DFT results

| Compound | Case | Method | Remark | E_seg relative to a substitutional site in bulk Ru (negative if bound) [eV] |
|---|---|---|---|---|
| Cl solute at the Σ7(21-30)[0001] STGB in hcp Ru | solute on the Ru site 0.4 Å away from the interface plane, boundary area of 0.61 nm² per solute atom | r2SCAN | this method missed its lab check | -2.16 |